Relaxed structures from a DFT study of InMe3 adsorbed on GaN(10-10), with one NH2 on each top Ga and one H on each top N

They can include metastable forms and reference structures, such as a clean host or a free molecule. Learned potentials proposed many of the starting structures, and made any amorphous part.

A slab (C3Ga48H45InN60), relaxed in r2SCAN+rVV10 with the first 72 atoms held:
157
Lattice="10.8451 0 0 -4.9375 9.0948 0 0 0 35" pbc="T T F"
H 2.153 0.94 5
H 4.947 2.454 5.001
H 7.739 3.969 5
H -0.313 5.485 5.001
H 2.476 7.003 5
H 5.271 8.517 5.001
H 4.32 0.944 5.148
H 7.113 2.458 5.148
H -0.94 3.975 5.149
H 1.854 5.49 5.149
H 4.644 7.007 5.148
H -3.407 8.523 5.148
N 1.445 0.383 5.471
N 4.237 1.899 5.471
N 7.03 3.414 5.471
N -1.023 4.93 5.472
N 1.769 6.446 5.472
N 4.561 7.962 5.471
H 8.385 1.216 6.479
H 0.332 2.733 6.479
H 3.125 4.248 6.479
H 5.918 5.764 6.479
H -2.135 7.279 6.479
H 0.656 8.796 6.479
Ga 1.394 0.711 7.309
Ga 4.186 2.227 7.309
Ga 6.979 3.743 7.309
Ga -1.074 5.258 7.309
Ga 1.718 6.775 7.31
Ga 4.51 8.29 7.309
N 8.537 0.934 7.448
N 0.484 2.45 7.448
N 3.276 3.966 7.448
N 6.068 5.481 7.448
N -1.985 6.997 7.448
N 0.807 8.513 7.448
Ga 6.809 0.778 8.312
N 3.084 0.95 8.274
Ga -1.244 2.294 8.312
N 5.876 2.466 8.274
Ga 1.548 3.81 8.312
N 8.668 3.982 8.274
Ga 4.341 5.326 8.312
N 0.615 5.498 8.275
Ga -3.712 6.841 8.312
N 3.407 7.013 8.274
Ga -0.92 8.357 8.312
N 6.199 8.529 8.274
N 7.122 0.198 10.128
Ga 2.789 1.514 10.105
N -0.93 1.714 10.127
Ga 5.582 3.03 10.106
N 1.862 3.23 10.127
Ga 8.374 4.546 10.106
N 4.654 4.745 10.127
Ga 0.321 6.062 10.106
N -3.399 6.261 10.127
Ga 3.113 7.577 10.106
N -0.607 7.777 10.128
Ga 5.905 9.093 10.105
Ga 5.421 0.001 11.048
N 1.697 0.198 11.031
Ga 8.213 1.517 11.047
N 4.489 1.714 11.031
Ga 0.16 3.033 11.048
N 7.282 3.229 11.032
Ga 2.952 4.549 11.048
N -0.771 4.745 11.031
Ga 5.745 6.064 11.048
N 2.021 6.261 11.031
Ga -2.309 7.58 11.048
N 4.813 7.777 11.031
Ga 1.394 0.758 12.861
N 8.518 0.955 12.876
Ga 4.187 2.275 12.862
N 0.465 2.471 12.874
Ga 6.978 3.791 12.864
N 3.257 3.987 12.877
Ga -1.075 5.307 12.866
N 6.049 5.503 12.876
Ga 1.717 6.822 12.863
N -2.004 7.019 12.88
Ga 4.508 8.337 12.862
N 0.789 8.535 12.876
Ga 6.818 0.757 13.802
N 3.095 0.953 13.781
Ga 9.609 2.275 13.794
N 5.888 2.471 13.783
Ga 1.556 3.791 13.794
N 8.677 3.987 13.79
Ga 4.349 5.305 13.801
N 0.626 5.504 13.789
Ga 7.139 6.817 13.802
N 3.417 7.017 13.784
Ga -0.908 8.336 13.802
N 6.211 8.533 13.781
Ga 10.828 0.018 15.595
N 7.115 0.195 15.628
Ga 2.784 1.538 15.595
N -0.931 1.721 15.622
Ga 5.573 3.05 15.601
N 1.854 3.233 15.622
Ga 8.368 4.559 15.612
N 4.659 4.75 15.627
Ga 0.316 6.075 15.612
N 7.44 6.251 15.632
Ga 3.105 7.598 15.601
N -0.597 7.775 15.633
N 1.717 0.164 16.455
N 4.501 1.695 16.473
N 7.296 3.194 16.484
N -0.754 4.716 16.492
N 2.045 6.23 16.484
N 4.824 7.757 16.474
Ga 8.236 1.465 16.594
Ga 0.173 3.01 16.567
Ga 2.984 4.501 16.593
Ga 5.758 6.048 16.602
Ga -2.284 7.535 16.577
Ga 0.49 9.077 16.602
H 1.561 0.451 17.421
H 4.269 2.064 17.404
H 7.107 3.477 17.447
H -0.964 5.101 17.424
H 1.91 6.539 17.448
H 4.642 8.154 17.405
N 8.656 0.822 18.312
N 3.298 3.798 18.309
N -1.943 6.907 18.304
N 0.47 2.468 18.39
N 5.86 5.54 18.402
N 0.856 8.73 18.406
H 0.021 1.566 18.549
H 1.472 2.35 18.545
H 7.835 0.306 18.64
H 4.184 4.196 18.634
H 6.722 5.174 18.787
H -1.332 7.512 18.841
H 0.726 7.805 18.796
H 0.753 5.774 18.946
H -2.779 6.75 18.854
H 8.793 1.566 18.99
H 8.387 4.006 18.969
H 2.607 4.092 18.993
H 5.386 0.296 19.058
H 5.506 6.226 19.059
C 8.541 3.839 20.039
C 0.832 5.559 20.016
In -0.14 3.615 20.349
H 1.876 5.635 20.323
H 7.919 3.004 20.365
H 0.261 6.323 20.549
H 8.21 4.738 20.564
H 1.763 2.013 21.529
H 0.205 1.169 21.568
C 0.693 2.136 21.709
H 0.559 2.43 22.751

A slab (C3Ga48H45InN60), relaxed in r2SCAN+rVV10 with the first 72 atoms held:
157
Lattice="10.8451 0 0 -4.9375 9.0948 0 0 0 35" pbc="T T F"
H 2.153 0.94 5
H 4.947 2.454 5.001
H 7.739 3.969 5
H -0.313 5.485 5.001
H 2.476 7.003 5
H 5.271 8.517 5.001
H 4.32 0.944 5.148
H 7.113 2.458 5.148
H -0.94 3.975 5.149
H 1.854 5.49 5.149
H 4.644 7.007 5.148
H -3.407 8.523 5.148
N 1.445 0.383 5.471
N 4.237 1.899 5.471
N 7.03 3.414 5.471
N -1.023 4.93 5.472
N 1.769 6.446 5.472
N 4.561 7.962 5.471
H 8.385 1.216 6.479
H 0.332 2.733 6.479
H 3.125 4.248 6.479
H 5.918 5.764 6.479
H -2.135 7.279 6.479
H 0.656 8.796 6.479
Ga 1.394 0.711 7.309
Ga 4.186 2.227 7.309
Ga 6.979 3.743 7.309
Ga -1.074 5.258 7.309
Ga 1.718 6.775 7.31
Ga 4.51 8.29 7.309
N 8.537 0.934 7.448
N 0.484 2.45 7.448
N 3.276 3.966 7.448
N 6.068 5.481 7.448
N -1.985 6.997 7.448
N 0.807 8.513 7.448
Ga 6.809 0.778 8.312
N 3.084 0.95 8.274
Ga -1.244 2.294 8.312
N 5.876 2.466 8.274
Ga 1.548 3.81 8.312
N 8.668 3.982 8.274
Ga 4.341 5.326 8.312
N 0.615 5.498 8.275
Ga -3.712 6.841 8.312
N 3.407 7.013 8.274
Ga -0.92 8.357 8.312
N 6.199 8.529 8.274
N 7.122 0.198 10.128
Ga 2.789 1.514 10.105
N -0.93 1.714 10.127
Ga 5.582 3.03 10.106
N 1.862 3.23 10.127
Ga 8.374 4.546 10.106
N 4.654 4.745 10.127
Ga 0.321 6.062 10.106
N -3.399 6.261 10.127
Ga 3.113 7.577 10.106
N -0.607 7.777 10.128
Ga 5.905 9.093 10.105
Ga 5.421 0.001 11.048
N 1.697 0.198 11.031
Ga 8.213 1.517 11.047
N 4.489 1.714 11.031
Ga 0.16 3.033 11.048
N 7.282 3.229 11.032
Ga 2.952 4.549 11.048
N -0.771 4.745 11.031
Ga 5.745 6.064 11.048
N 2.021 6.261 11.031
Ga -2.309 7.58 11.048
N 4.813 7.777 11.031
Ga 1.394 0.761 12.863
N 8.518 0.956 12.879
Ga 4.186 2.276 12.865
N 0.464 2.471 12.878
Ga 6.977 3.79 12.863
N 3.255 3.987 12.88
Ga -1.075 5.304 12.862
N 6.049 5.502 12.874
Ga 1.719 6.822 12.861
N -2.003 7.018 12.875
Ga 4.51 8.339 12.862
N 0.789 8.535 12.875
Ga 6.817 0.759 13.798
N 3.093 0.957 13.789
Ga 9.611 2.272 13.804
N 5.887 2.471 13.789
Ga 1.556 3.785 13.806
N 8.679 3.984 13.781
Ga 4.351 5.305 13.8
N 0.629 5.501 13.779
Ga 7.14 6.821 13.795
N 3.419 7.019 13.783
Ga -0.913 8.34 13.793
N -4.634 8.536 13.784
Ga 10.834 0.013 15.603
N 7.116 0.202 15.63
Ga 2.785 1.53 15.612
N -0.926 1.712 15.636
Ga 5.576 3.045 15.611
N 1.855 3.218 15.638
Ga 8.36 4.566 15.597
N 4.659 4.742 15.626
Ga 0.309 6.083 15.592
N 7.437 6.261 15.617
Ga 3.108 7.601 15.599
N -0.608 7.785 15.62
N 1.715 0.16 16.482
N 4.506 1.688 16.495
N 7.303 3.2 16.485
N -0.764 4.73 16.459
N 2.04 6.229 16.456
N 4.829 7.751 16.48
Ga 8.238 1.479 16.596
Ga 0.167 3.024 16.601
Ga 2.977 4.503 16.588
Ga 5.754 6.032 16.592
Ga -2.288 7.523 16.583
Ga 0.492 9.073 16.571
H 1.551 0.443 17.449
H 4.311 2.075 17.429
H 7.158 3.56 17.432
H -0.929 5.112 17.398
H 1.876 6.512 17.421
H 4.597 8.109 17.414
N 8.544 0.778 18.321
N 3.306 3.884 18.321
N 6.162 5.489 18.343
N -1.88 6.871 18.299
N 0.397 2.79 18.436
N 0.752 8.518 18.393
H 0.301 7.612 18.53
H -2.616 6.229 18.597
H 1.748 8.403 18.58
H 9.424 1.15 18.672
H 2.42 3.584 18.73
H 5.644 4.685 18.679
H 2.738 1.059 18.902
H 0.827 1.988 18.878
H 3.691 4.583 18.946
H 7.848 1.076 18.999
H -0.339 3.14 19.036
H 6.061 6.209 19.05
H -1.825 7.588 19.016
H 6.211 2.665 19.16
C 2.839 0.806 19.961
C 6.093 2.391 20.212
H -2.745 9.055 20.204
In 4.986 0.508 20.361
H 2.502 1.673 20.533
H 7.081 2.373 20.678
H 5.512 3.184 20.688
H 0.191 7.057 21.406
H 1.76 7.848 21.63
C 0.679 7.993 21.686
H 0.424 8.207 22.724

A slab (C3Ga48H45InN60), relaxed in r2SCAN+rVV10 with the first 72 atoms held:
157
Lattice="10.8451 0 0 -4.9375 9.0948 0 0 0 35" pbc="T T F"
H 2.153 0.94 5
H 4.947 2.454 5.001
H 7.739 3.969 5
H -0.313 5.485 5.001
H 2.476 7.003 5
H 5.271 8.517 5.001
H 4.32 0.944 5.148
H 7.113 2.458 5.148
H -0.94 3.975 5.149
H 1.854 5.49 5.149
H 4.644 7.007 5.148
H -3.407 8.523 5.148
N 1.445 0.383 5.471
N 4.237 1.899 5.471
N 7.03 3.414 5.471
N -1.023 4.93 5.472
N 1.769 6.446 5.472
N 4.561 7.962 5.471
H 8.385 1.216 6.479
H 0.332 2.733 6.479
H 3.125 4.248 6.479
H 5.918 5.764 6.479
H -2.135 7.279 6.479
H 0.656 8.796 6.479
Ga 1.394 0.711 7.309
Ga 4.186 2.227 7.309
Ga 6.979 3.743 7.309
Ga -1.074 5.258 7.309
Ga 1.718 6.775 7.31
Ga 4.51 8.29 7.309
N 8.537 0.934 7.448
N 0.484 2.45 7.448
N 3.276 3.966 7.448
N 6.068 5.481 7.448
N -1.985 6.997 7.448
N 0.807 8.513 7.448
Ga 6.809 0.778 8.312
N 3.084 0.95 8.274
Ga -1.244 2.294 8.312
N 5.876 2.466 8.274
Ga 1.548 3.81 8.312
N 8.668 3.982 8.274
Ga 4.341 5.326 8.312
N 0.615 5.498 8.275
Ga -3.712 6.841 8.312
N 3.407 7.013 8.274
Ga -0.92 8.357 8.312
N 6.199 8.529 8.274
N 7.122 0.198 10.128
Ga 2.789 1.514 10.105
N -0.93 1.714 10.127
Ga 5.582 3.03 10.106
N 1.862 3.23 10.127
Ga 8.374 4.546 10.106
N 4.654 4.745 10.127
Ga 0.321 6.062 10.106
N -3.399 6.261 10.127
Ga 3.113 7.577 10.106
N -0.607 7.777 10.128
Ga 5.905 9.093 10.105
Ga 5.421 0.001 11.048
N 1.697 0.198 11.031
Ga 8.213 1.517 11.047
N 4.489 1.714 11.031
Ga 0.16 3.033 11.048
N 7.282 3.229 11.032
Ga 2.952 4.549 11.048
N -0.771 4.745 11.031
Ga 5.745 6.064 11.048
N 2.021 6.261 11.031
Ga -2.309 7.58 11.048
N 4.813 7.777 11.031
Ga 1.392 0.758 12.862
N 8.517 0.953 12.88
Ga 4.186 2.275 12.862
N 0.459 2.469 12.878
Ga 6.98 3.791 12.861
N 3.256 3.987 12.875
Ga -1.073 5.306 12.863
N 6.048 5.503 12.876
Ga 1.719 6.824 12.863
N -2.006 7.016 12.875
Ga 4.51 8.338 12.867
N 0.789 8.536 12.877
Ga 6.818 0.754 13.804
N 3.093 0.954 13.778
Ga 9.608 2.268 13.806
N 5.891 2.469 13.778
Ga 1.554 3.789 13.795
N -2.163 3.983 13.781
Ga 4.346 5.307 13.797
N 0.631 5.506 13.781
Ga 7.14 6.821 13.8
N 3.417 7.022 13.794
Ga -0.914 8.336 13.793
N -4.635 8.536 13.793
Ga 0.004 0.008 15.618
N 7.112 0.191 15.644
Ga 2.775 1.534 15.595
N 9.907 1.697 15.646
Ga 5.576 3.058 15.59
N 1.842 3.223 15.617
Ga -2.478 4.57 15.597
N 4.643 4.748 15.621
Ga 0.313 6.082 15.6
N 7.437 6.263 15.625
Ga 3.106 7.593 15.615
N -0.608 7.778 15.617
N 1.731 0.166 16.494
N 4.499 1.71 16.455
N 7.301 3.206 16.47
N -0.753 4.724 16.463
N 2.038 6.229 16.491
N 4.833 7.749 16.495
Ga 8.222 1.483 16.586
Ga 0.159 3.009 16.588
Ga 2.964 4.489 16.589
Ga 5.758 6.014 16.593
Ga -2.281 7.527 16.599
Ga 0.462 9.084 16.578
H 1.567 0.53 17.438
H 4.316 2.093 17.391
H 7.119 3.588 17.405
H -0.941 5.118 17.395
H 1.882 6.529 17.455
H 4.664 8.062 17.454
N 0.478 2.43 18.345
N 3.28 3.781 18.302
N 6.09 5.341 18.319
N -1.893 6.781 18.283
N 8.314 0.987 18.45
N 0.714 8.734 18.412
H 2.536 3.124 18.539
H 7.394 0.532 18.598
H 5.368 4.67 18.577
H -2.663 6.186 18.585
H -0.157 1.699 18.651
H 0.453 7.797 18.7
H 3.413 6.6 18.927
H 5.107 0.266 18.998
H 8.269 1.857 18.98
H 0.425 3.16 19.048
H 3.289 4.475 19.043
H 6.079 6.05 19.046
H -1.773 7.471 19.017
H -4.155 8.303 18.964
C 3.28 6.9 19.969
C -4.402 8.618 19.981
H 1.093 0.434 20.198
H 2.214 6.942 20.195
In 4.28 8.826 20.294
H 3.744 6.132 20.595
H -4.047 7.831 20.653
H 7.373 1.288 21.622
H 8.925 2.143 21.609
C 8.452 1.167 21.737
H 8.645 0.838 22.759

A slab (C3Ga48H45InN60), relaxed in r2SCAN+rVV10 with the first 72 atoms held:
157
Lattice="10.8451 0 0 -4.9375 9.0948 0 0 0 35" pbc="T T F"
H 2.153 0.94 5
H 4.947 2.454 5.001
H 7.739 3.969 5
H -0.313 5.485 5.001
H 2.476 7.003 5
H 5.271 8.517 5.001
H 4.32 0.944 5.148
H 7.113 2.458 5.148
H -0.94 3.975 5.149
H 1.854 5.49 5.149
H 4.644 7.007 5.148
H -3.407 8.523 5.148
N 1.445 0.383 5.471
N 4.237 1.899 5.471
N 7.03 3.414 5.471
N -1.023 4.93 5.472
N 1.769 6.446 5.472
N 4.561 7.962 5.471
H 8.385 1.216 6.479
H 0.332 2.733 6.479
H 3.125 4.248 6.479
H 5.918 5.764 6.479
H -2.135 7.279 6.479
H 0.656 8.796 6.479
Ga 1.394 0.711 7.309
Ga 4.186 2.227 7.309
Ga 6.979 3.743 7.309
Ga -1.074 5.258 7.309
Ga 1.718 6.775 7.31
Ga 4.51 8.29 7.309
N 8.537 0.934 7.448
N 0.484 2.45 7.448
N 3.276 3.966 7.448
N 6.068 5.481 7.448
N -1.985 6.997 7.448
N 0.807 8.513 7.448
Ga 6.809 0.778 8.312
N 3.084 0.95 8.274
Ga -1.244 2.294 8.312
N 5.876 2.466 8.274
Ga 1.548 3.81 8.312
N 8.668 3.982 8.274
Ga 4.341 5.326 8.312
N 0.615 5.498 8.275
Ga -3.712 6.841 8.312
N 3.407 7.013 8.274
Ga -0.92 8.357 8.312
N 6.199 8.529 8.274
N 7.122 0.198 10.128
Ga 2.789 1.514 10.105
N -0.93 1.714 10.127
Ga 5.582 3.03 10.106
N 1.862 3.23 10.127
Ga 8.374 4.546 10.106
N 4.654 4.745 10.127
Ga 0.321 6.062 10.106
N -3.399 6.261 10.127
Ga 3.113 7.577 10.106
N -0.607 7.777 10.128
Ga 5.905 9.093 10.105
Ga 5.421 0.001 11.048
N 1.697 0.198 11.031
Ga 8.213 1.517 11.047
N 4.489 1.714 11.031
Ga 0.16 3.033 11.048
N 7.282 3.229 11.032
Ga 2.952 4.549 11.048
N -0.771 4.745 11.031
Ga 5.745 6.064 11.048
N 2.021 6.261 11.031
Ga -2.309 7.58 11.048
N 4.813 7.777 11.031
Ga 1.393 0.76 12.866
N 8.518 0.956 12.879
Ga 4.185 2.276 12.862
N 0.463 2.47 12.879
Ga 6.978 3.788 12.864
N 3.257 3.988 12.876
Ga -1.074 5.306 12.861
N 6.051 5.502 12.875
Ga 1.719 6.822 12.862
N -2.005 7.018 12.874
Ga 4.509 8.339 12.864
N 0.788 8.533 12.874
Ga 6.815 0.756 13.8
N 3.094 0.956 13.787
Ga 9.611 2.269 13.806
N 5.885 2.47 13.783
Ga 1.559 3.788 13.8
N -2.162 3.985 13.784
Ga 4.35 5.306 13.8
N 0.626 5.501 13.781
Ga 7.139 6.822 13.794
N 3.42 7.019 13.784
Ga -0.913 8.338 13.791
N -4.635 8.536 13.794
Ga 10.832 0.005 15.617
N 7.119 0.196 15.624
Ga 2.79 1.537 15.608
N 9.912 1.701 15.644
Ga 5.567 3.046 15.603
N 1.86 3.226 15.625
Ga 8.36 4.568 15.597
N 4.652 4.747 15.623
Ga 0.32 6.084 15.596
N -3.403 6.269 15.623
Ga 3.108 7.596 15.604
N -0.611 7.779 15.616
N 1.718 0.172 16.489
N 4.51 1.678 16.491
N 7.293 3.212 16.462
N -0.748 4.711 16.47
N 2.039 6.233 16.47
N 4.828 7.742 16.495
Ga 8.217 1.491 16.589
Ga 0.18 2.987 16.59
Ga 2.969 4.513 16.594
Ga 5.759 6.018 16.6
Ga -2.29 7.551 16.556
Ga 0.507 9.055 16.597
H 4.332 2.071 17.424
H 7.136 3.573 17.408
H -0.921 5.022 17.425
H 1.81 6.567 17.412
H 4.599 8.084 17.435
H 1.594 0.486 17.454
N 3.346 3.885 18.318
N 6.194 5.391 18.321
N 0.787 8.317 18.309
N 8.4 0.882 18.355
N 0.566 2.531 18.371
N -1.999 7.042 18.38
H -0.995 6.937 18.536
H 2.571 3.307 18.646
H 5.531 4.683 18.629
H -2.46 6.148 18.557
H 1.746 8.462 18.616
H 0.279 1.623 18.715
H 9.187 1.294 18.842
H 7.588 1.12 18.918
H 3.483 4.609 19.015
H 6.19 6.111 19.038
H 5.885 8.583 18.996
H 0.201 8.729 19.03
H 0.284 3.205 19.074
H 3.657 1.307 19.406
C 6.12 8.479 20.059
C 3.547 0.86 20.396
In -2.582 8.117 20.39
H 5.475 7.689 20.452
H -0.087 0.312 20.555
H 4.542 0.721 20.827
H 3.027 1.6 21.01
H -2.533 5.511 21.29
H -0.92 6.213 21.502
C -1.99 6.405 21.605
H -2.199 6.566 22.664

A slab (Ga48H36N60), relaxed in r2SCAN+rVV10 with the first 72 atoms held:
144
Lattice="10.8451 0 0 -4.9375 9.0948 0 0 0 31" pbc="T T F"
H 2.153 0.94 5
H 4.947 2.454 5.001
H 7.739 3.969 5
H -0.313 5.485 5.001
H 2.476 7.003 5
H 5.271 8.517 5.001
H 4.32 0.944 5.148
H 7.113 2.458 5.148
H -0.94 3.975 5.149
H 1.854 5.49 5.149
H 4.644 7.007 5.148
H -3.407 8.523 5.148
N 1.445 0.383 5.471
N 4.237 1.899 5.471
N 7.03 3.414 5.471
N -1.023 4.93 5.472
N 1.769 6.446 5.472
N 4.561 7.962 5.471
H 8.385 1.216 6.479
H 0.332 2.733 6.479
H 3.125 4.248 6.479
H 5.918 5.764 6.479
H -2.135 7.279 6.479
H 0.656 8.796 6.479
Ga 1.394 0.711 7.309
Ga 4.186 2.227 7.309
Ga 6.979 3.743 7.309
Ga -1.074 5.258 7.309
Ga 1.718 6.775 7.31
Ga 4.51 8.29 7.309
N 8.537 0.934 7.448
N 0.484 2.45 7.448
N 3.276 3.966 7.448
N 6.068 5.481 7.448
N -1.985 6.997 7.448
N 0.807 8.513 7.448
Ga 6.809 0.778 8.312
N 3.084 0.95 8.274
Ga -1.244 2.294 8.312
N 5.876 2.466 8.274
Ga 1.548 3.81 8.312
N 8.668 3.982 8.274
Ga 4.341 5.326 8.312
N 0.615 5.498 8.275
Ga -3.712 6.841 8.312
N 3.407 7.013 8.274
Ga -0.92 8.357 8.312
N 6.199 8.529 8.274
N 7.122 0.198 10.128
Ga 2.789 1.514 10.105
N -0.93 1.714 10.127
Ga 5.582 3.03 10.106
N 1.862 3.23 10.127
Ga 8.374 4.546 10.106
N 4.654 4.745 10.127
Ga 0.321 6.062 10.106
N -3.399 6.261 10.127
Ga 3.113 7.577 10.106
N -0.607 7.777 10.128
Ga 5.905 9.093 10.105
Ga 5.421 0.001 11.048
N 1.697 0.198 11.031
Ga 8.213 1.517 11.047
N 4.489 1.714 11.031
Ga 0.16 3.033 11.048
N 7.282 3.229 11.032
Ga 2.952 4.549 11.048
N -0.771 4.745 11.031
Ga 5.745 6.064 11.048
N 2.021 6.261 11.031
Ga -2.309 7.58 11.048
N 4.813 7.777 11.031
Ga 1.394 0.758 12.863
N 8.517 0.955 12.875
Ga 4.187 2.275 12.861
N 0.465 2.472 12.876
Ga 6.978 3.791 12.864
N 3.257 3.988 12.876
Ga -1.075 5.307 12.864
N 6.05 5.503 12.878
Ga 1.717 6.822 12.864
N -2.004 7.019 12.88
Ga 4.508 8.337 12.861
N 0.788 8.534 12.878
Ga 6.819 0.757 13.799
N 3.098 0.954 13.78
Ga 9.608 2.276 13.797
N 5.887 2.47 13.785
Ga 1.556 3.792 13.797
N 8.678 3.989 13.788
Ga 4.349 5.304 13.8
N 0.625 5.505 13.787
Ga 7.141 6.819 13.802
N 3.418 7.018 13.785
Ga -0.91 8.336 13.802
N 6.209 8.531 13.781
Ga 10.822 0.02 15.595
N 7.117 0.195 15.627
Ga 2.785 1.544 15.594
N 9.905 1.717 15.621
Ga 5.575 3.048 15.604
N 1.863 3.239 15.621
Ga -2.471 4.559 15.61
N 4.658 4.748 15.627
Ga 0.312 6.07 15.61
N -3.396 6.257 15.637
Ga 3.104 7.595 15.604
N -0.607 7.772 15.637
N 1.708 0.18 16.445
N 4.509 1.686 16.484
N 7.299 3.2 16.483
N -0.751 4.71 16.484
N 2.038 6.231 16.483
N 4.827 7.747 16.484
Ga 8.23 1.474 16.591
Ga 0.187 2.983 16.593
Ga 2.978 4.51 16.591
Ga 5.765 6.036 16.591
Ga -2.297 7.558 16.578
Ga 0.497 9.063 16.59
H 1.527 0.513 17.394
H 4.277 2.053 17.416
H 7.08 3.509 17.433
H -0.927 5.035 17.439
H 1.898 6.584 17.432
H 4.646 8.142 17.415
N 8.592 0.833 18.321
N 3.321 3.857 18.321
N 0.879 8.484 18.349
N 0.441 2.521 18.383
N 6.04 5.401 18.351
N -2.03 7.067 18.382
H 7.827 0.244 18.644
H 4.231 4.181 18.643
H 7.013 5.378 18.635
H 0.362 7.659 18.632
H -0.047 1.687 18.687
H 1.407 2.474 18.683
H -2.92 7.014 18.869
H -1.509 7.788 18.872
H 8.733 1.555 19.019
H 2.638 4.13 19.019
H 5.652 0.087 19.067
H 5.547 5.92 19.07

The free adsorbate (C3H9In), relaxed in r2SCAN+rVV10:
13
C3H9In
In 0.01 -0.015 0.005
C 0.93 -1.677 1.051
H 0.827 -1.523 2.128
H 1.994 -1.75 0.824
H 0.444 -2.62 0.801
C -2.095 -0.074 -0.516
H -2.61 -0.901 -0.031
H -2.199 -0.19 -1.597
H -2.584 0.861 -0.24
C 1.175 1.735 -0.53
H 0.751 2.624 -0.06
H 2.216 1.641 -0.224
H 1.14 1.889 -1.61
